Task: estimate the r2SCAN (on a learned potential's structures, which DFT didn't relax again where its forces were small, with any size correction from that potential's own relaxations) result for B8 BaO (ion: F, by: interstitial, charge: -1, directions: 1) (remark: here with no correction for the supercell's size).
Answer: migration barrier for interstitial F⁻ along the easiest path 1.05 eV